Simulation summary

Calculations on the reaction O-H* + O-WF5* → (O)2WF4* + HF (later ligand exchange; following O-H* + WF6 → O-WF5* + HF; the grafted W is bonded to one O and one OH of the surface) on amorphous InGaZnO4 with 6.9×10¹⁴ OH/cm² (surface cell area 1.16 nm²) with HSE06-D3(BJ)//r²SCAN+rVV10 (remark: r2SCAN+rVV10 missed its lab check on barriers; one patch of a glass that a learned potential made) yield an activation barrier of 0.91 eV and a reverse barrier (from the adsorbed products) of 0.88 eV.
With B2GP-PLYP-D3(BJ)//ωB97X-D3(BJ), we obtain for gaseous Ni(CO)2(PH3) (name: dicarbonyl(phosphine)nickel) (remark: not checked against measurements; the double hybrid and the other functionals disagree; spin-contaminated) a vertical electron affinity of -0.93 eV.
With rev-vdW-DF2, we obtain for chain-C6 adsorbed on Ir(211) (chain-C6: a chain of bare carbon atoms) a shortest bond from adsorbate C to surface Ir of 1.93 Å and a longest C-C bond length within the adsorbate of 1.48 Å.
Calculations on the gas-phase dissociative electron attachment e⁻ + IrCp(PH3) → IrCp⁻ + PH3 with PBE0-D3(BJ)//ωB97X-D3(BJ) (remark: not checked against measurements) yield a thermochemical threshold energy at 0 K of 1.36 eV.
Calculations on a single Cu-for-Al substitution 4.2 Å under the mixed Al–Ru termination of RuAl(110) with RPBE on rescaled rev-vdW-DF2 geometries (remark: the same calculation in rev-vdW-DF2 missed its lab check on pure metals) yield a substitution energy (Cu taken from solid Cu, Al returned to solid Al) of 2.17 eV.
With PBE0-D3(BJ) on r²SCAN+rVV10 geometries, we obtain for the reaction Si-O + H2O → Si-OH + H-O of one molecule with one Si-O bond in amorphous Al2SiO5 (at one 1.61 Å bond picked for a low transition state, with the attacked Si bonded to 4 O, and the leaving O to 1 Si and 1 Al at an angle of 122° to the bond) (remark: a learned potential made the glass; the attacked bond doesn't fully break) a theoretical gap of the cell at Γ (at the transition state) of 6.58 eV and a theoretical gap of the cell at Γ (in the product) of 6.72 eV.
Calculations on MoOCl4* → MoOCl3* + Cl* on Mo(110) precovered with 10.7 O/nm² (1.12 nm² surface supercell) with harmonic transition-state theory on optB88-vdW//rev-vdW-DF2 (remark: the same calculation in rev-vdW-DF2 missed its lab check on clean surfaces' barriers; the layer rearranges into a higher form than its reference, and a lower one may exist; a pose with a barely broken bond is lower; an adsorbed state may be short-lived; it may split as it lands; the layer has a lower arrangement that the search missed; the barrier may be far too high, as the path may not begin at the reactant's lowest pose; a lower path, on which other bonds change too, may exist; may be too fast, as any rise to the separated fragments isn't counted) yield a log10 of the forward rate constant in s⁻¹ (200 °C) of 7.0, a log10 of the forward rate constant in s⁻¹ (300 °C) of 7.9 and a log10 of the forward rate constant in s⁻¹ (400 °C) of 8.6.
With r2SCAN meta-GGA, we obtain for a periodically ordered alloy containing 1 Zn_Si per 16 Si lattice sites in Si in Fd-3m (neutral Si15Zn supercell, space group F-43m, (111)[11-2] shear, all other stress components relaxed) a distance between the Si-Zn neighbours that the load stretches most (at 0% shear strain) of 2.381 Å, a distance between the Si-Zn neighbours that the load stretches most (at 1.4% shear strain) of 2.378 Å, a distance between the Si-Zn neighbours that the load stretches most (at 3.5% shear strain) of 2.371 Å, a distance between the Si-Zn neighbours that the load stretches most (at 7% shear strain) of 2.364 Å, a distance between the Si-Zn neighbours that the load stretches most (at 10.5% shear strain) of 2.366 Å and a distance between the Si-Zn neighbours that the load stretches most (at 14% shear strain) of 2.375 Å.
With PW6B95-D3(BJ)//ωB97X-D3(BJ), we obtain for the gas-phase silylation reaction TiCl4 + Si2H6 → Ti(SiH3)Cl3 + SiH3Cl (remark: not checked against measurements) a reaction enthalpy at 298 K of 67.2 kJ/mol.
With HSE06 hybrid DFT, we obtain for Pca2_1 HfO2:(La,Sc) with 6.25% La and 6.25% Sc on the cation sublattice and 3.12% charge-compensating V_O on the O sublattice (fully relaxed Hf28La2Sc2O62 supercell, one special quasi-random structure) (remark: not checked against measurements) a Hill bulk modulus of 191 GPa and a Hill shear modulus of 98 GPa.
Calculations on the reaction OH* + Si(nBu)(OH)3 → C4H11O3Si* + H2O (Si(nBu)(OH)3 = butyltrihydroxysilane) on amorphous Al2O3 with 7.2 OH per nm² (1.11 nm² cell, gas at 10 Pa) with transition-state theory on r²SCAN+rVV10 (remark: not checked against measurements; one patch of a glass that a learned potential made; the slab has a lower form; with estimated vibrations) yield a Arrhenius activation energy of desorption of the gaseous product (250 °C) of 0.99 eV, a log10 of the prefactor of desorption of the gaseous product in s⁻¹ (250 °C) of 16.2 and a log10 of the rate constant of desorption of the gaseous product in s⁻¹ (250 °C) of 6.7.
With r²SCAN on r²SCAN+rVV10 geometries, we obtain for a surface Ti atom (bonded to 5 N, and to O and Mo of the adsorbate; 0.1 Å above the adsorbate-free surface's top heavy atom) beside the adsorbed product of the step MoO2Cl2 → MoO2Cl* + Cl* on bare (100) face of TiN (θ = 0.86 nm⁻²) (remark: the product may have lower forms) a Bader charge of Ti (ground state) of 1.80 e and a Bader charge of Ti (with the core hole, counting its charge) of 1.46 e.
With scalar-relativistic ωB97M-V, we obtain for an isolated system of one neutral zinc atom and one neutral rhodium atom (zero of energy at infinitely separated atoms, lowest electronic state obtained) (remark: not checked against measurements) an interaction energy (1.3 Å apart) of 35.28 eV, an interaction energy (1.4 Å apart) of 22.04 eV, an interaction energy (1.5 Å apart) of 13.60 eV, an interaction energy (1.6 Å apart) of 8.166 eV, an interaction energy (1.8 Å apart) of 2.188 eV and an interaction energy (2 Å apart) of -0.262 eV.
With harmonic transition-state theory on r²SCAN+rVV10//rev-vdW-DF2, we obtain for the reaction Ti(CH3)F3* → TiF3* + CH3* on Al-terminated Al3Ti(110) (remark: the same calculation in rev-vdW-DF2 missed its lab check on barriers; may include the slab's own magnetism) a log10 of the backward rate constant in s⁻¹ (300 °C, per site at unit coverages) of 9.8.
Calculations on a free-standing (101) film of 8 cation layers cut from polar orthorhombic (Pca21) ZrO2 (polar axis c, with 1 × (F⁻ added on the positive face and O replaced by F on the negative face) per 37 Å² cell) with one-shot HSE06 on r²SCAN+rVV10 orbitals and geometries (remark: not checked against measurements) yield a surface energy (mean of both faces, relative to the crystal and free HF and H2O at 0 K) of 0.93 J/m², an energy relative to the bulk monoclinic (P21/c) phase and free HF and H2O at 0 K of 330.1 meV per cation, an energy of the crystal that it was cut from relative to the bulk monoclinic (P21/c) phase of 62.4 meV per cation, an energy change from the bare film (per pair of charges put on the faces, taking up HF and giving off H2O, negative if favorable) of -3.957 eV and a change in ionisation energy from the bare film (from the bulk band edge, mean of both faces) of 0.44 eV.
With r2SCAN meta-GGA, we obtain for V_O near the Al2O3/Al0.25Ga0.75N(0001) interface (1.1 Å into the amorphous Al2O3 from interface 1, the Ga face, (0001), of Al0.25Ga0.75N against Al2O3, total charge +1, reaction: H in the O vacancy → the vacancy + H on a nearby anion) (remark: one path at one site in one model; not checked against measurements) a forward barrier of 2.38 eV.
Calculations on Ir_3/ZnO(10-10) (wurtzite, bare surface) (most stable structure located, not reacted with the substrate) with rev-vdW-DF2 (remark: the same calculation in r2SCAN+rVV10 missed its lab check; a much lower form may have been missed; rests on an intact structure that is metastable against reacting with the surface; the flat form isn't level) yield a binding energy per atom against isolated adatoms (positive if bound) of 1.87 eV, an energy to detach one atom as an isolated adatom of 3.00 eV, an energy per atom relative to the bulk metal of 2.98 eV and a binding energy per atom against free atoms (positive if bound) of 4.73 eV.
With harmonic transition-state theory on rev-vdW-DF2, we obtain for the dissociation of adsorbed Al(CH3CH(CH2)CH3)2Cl into adsorbed Al(CH3CH(CH2)CH3)Cl and CH3CH(CH2)CH3 on Al/Co-terminated CoAl(110) (remark: this method missed its lab check on barriers; no saddle, as the path falls straight to the products) a log10 of the forward rate constant in s⁻¹ (200 °C) of 12.2, a log10 of the forward rate constant in s⁻¹ (300 °C) of 12.3, a log10 of the forward rate constant in s⁻¹ (400 °C) of 12.4, a log10 of the backward rate constant in s⁻¹ (300 °C, per site at unit coverages) of 8.3 and a log10 of the reaction probability per collision from the gas (300 °C) of 0.0.
With RPBE//r²SCAN+rVV10, we obtain for the reaction SiH4(g) + H* → SiH3* + H2(g) (exchange with a surface group; the molecule's H atom bonds to the surface group's H atom, and the rest of the molecule stays on the surface) at a surface P atom on H-covered InP(001)-2×2 (one H on each dimer, 1.39 nm² cell) (remark: not checked against measurements) an adsorption energy before reaction (negative if bound) of 0.20 eV, a reaction energy (from the separated reactants to the separated products) of 0.46 eV, a reaction energy (from the separated reactants to the adsorbed products, before desorption) of 0.45 eV and a desorption energy of the gaseous product of 0.01 eV.
Calculations on gaseous GaH3⁻ (doublet, anion of: gallium trihydride) with ωB97X-D3(BJ) yield a Hirshfeld charge on the Ga atom of -0.32 e, a Hirshfeld charge on each H atom of -0.23 e, a Hirshfeld spin population on the Ga atom of 0.86 and a Hirshfeld spin population on each H atom of 0.05.
With r²SCAN with semicore states, we obtain for a Ga atom (bonded to 4 O at 1.80 to 1.86 Å) in amorphous multicomponent oxide with In, Ga and Zn cations in a mole ratio of 2:2:1 (quenched, defect-free, sample ID 6) (remark: such values missed their lab check; a learned potential made the glass) a quadrupole coupling C_Q of ⁷¹Ga of -17.9 MHz.
With ωB97M-V//ωB97X-D3(BJ), we obtain for dissociative electron attachment to gas-phase MoO2ClI yielding O⁻ and MoOClI (remark: not checked against measurements; unsure, as CCSD(T) disagrees) a thermochemical threshold energy at 0 K of 4.23 eV.
With r²SCAN+rVV10, we obtain for the reaction (O)2HfCl2* + H2O → (O)2HfCl(OH)* + HCl (co-reactant's ligand exchange; following O-H* + HfCl4 → O-HfCl3* + HCl and then O-H* + O-HfCl3* → (O)2HfCl2* + HCl; the grafted Hf is bonded to two O of the surface) on hydroxylated monoclinic-phase HfO2 (-111), OH site density 2.3 per nm² terminal plus 2.3 per nm² bridging (surface cell area 1.31 nm²) (remark: the reference surface relaxed to a lower form; the saddle covers only part of the step) a zero-point correction to the activation barrier (from the adsorbed state) of -0.05 eV and a zero-point correction to the transition-state energy (relative to the separated reactants) of 0.06 eV.
With HSE06 ΔSCF, we obtain for the mean line of the regular As atoms inside the GaAs in a stack of HfO2-on-GaAs heterostructure with (110) substrate orientation (remark: one small model of the interface) a difference of the As 3d binding energy from that of gaseous AsH3 (the solid's counted from the valence band maximum of GaAs, and the gas's from the vacuum level) of -8.38 eV.
With r2SCAN meta-GGA, we obtain for an O atom (bonded to 3 In and 1 Ga; 3.92 Å from the defect) at interstitial H (charge -1; as a hydroxyl; nearest metals In at 2.5 Å, Zn at 2.6 Å, In at 2.7 Å, In at 2.7 Å and In at 3.0 Å) in amorphous multicomponent oxide with In, Ga and Zn cations in a mole ratio of 4:1:1 (remark: not checked against measurements; a learned potential made the glass; it may ionize in a larger cell; metals trap two of the electrons, and in HSE06 such forms are almost never as stable as charge +1; without the cell's charged background, about 0.2 eV higher per unit of positive charge; with the core hole its sign may differ) an initial-state O 1s binding-energy shift (relative to its element's mean in the defect-free film) of -0.17 eV and an initial-state O 1s binding-energy shift (relative to the same atom without the defect) of -0.18 eV.
Calculations on gaseous [AlCl2(OtBu)]2 with PBE0-D3(BJ) yield a dipole moment of 0.00 D, a HOMO energy of -8.71 eV, a theoretical HOMO-LUMO gap of 8.24 eV, a zero-point energy of 689.3 kJ/mol, a standard entropy at 298 K of 629 J/(mol K) and a harmonic wavenumber of the strongest infrared band of 924 cm-1.
Calculations on the etch reaction SrF2(s) + H(Me2amd)(g) → SrF(Me2amd)(g) + HF(g) (Me2amd = N,N'-dimethylacetamidinate) of bulk SrF2 in Fm-3m with HSE06-D3(BJ)//r²SCAN+rVV10 (remark: only r2SCAN+rVV10 has a lab check's verdict) yield an overall reaction energy per atom removed of 4.91 eV.
With rev-vdW-DF2, we obtain for an ordered monolayer of the carboxylic acid C9H18O2 (R-COOH → RCOO* + ½ H2, R = octyl) on bare (100)-oriented copper surface (2-molecule cell, 4.51 molecules/nm²) (remark: this kind of calculation missed its lab check; such tilts were far too large) a mean tilt of the tails from the surface normal of 38 degrees.
With r²SCAN-D4//ωB97X-D3(BJ), we obtain for the gas-phase dissociative electron attachment e⁻ + SiMe2Et → SiMe2 + C2H5⁻ (remark: not checked against measurements) a thermochemical threshold energy at 0 K of 3.03 eV.
Calculations on dicarbonyl(methylcyclopentadienyl)(nitrosyl)molybdenum adsorbed on a full inhibitor layer of butanethiol (bound by BuSH → C4H9* + S* + ½ H2; 2.7 per nm²), less one molecule per cell, on W (110), bare (in-plane cell area 1.48 nm², pressure of the gas 10 Pa) with transition-state theory on rev-vdW-DF2//r²SCAN+rVV10 (remark: not checked against measurements; with estimated vibrations) yield a log10 of the equilibrium fractional coverage by the intact molecule, ignoring reactions (250 °C) of -6.3.
With HSE06//r²SCAN+rVV10, we obtain for the reaction N(surface) + 3/2 F2(g) → 3 F(surface) + 1/2 N2(g) on initially clean (10-10) surface of AlN after 2.2 N per nm² have each been replaced by 3 F (surface unit cell of 0.93 nm²) (remark: not checked against measurements) a mean reaction energy (from zero up to this coverage) of -13.81 eV.
With HSE06 on r²SCAN geometries, we obtain for a Zn atom (bonded to 4 O; 2.55 Å from the defect) at an O vacancy holding two H (charge +2; as one H on metal and a hydroxyl; the missing O was bonded to 1 Ga and 2 Zn; nearest metals Ga at 1.8 Å, Zn at 1.9 Å, Zn at 2.9 Å, Ga at 3.3 Å and Zn at 3.4 Å) in amorphous multicomponent oxide with In, Ga and Zn cations in a mole ratio of 1:1:4 (remark: such values missed their lab check; a learned potential made the glass; the sign means little, as η is near 1) a quadrupole coupling C_Q of ⁶⁷Zn of -18.3 MHz.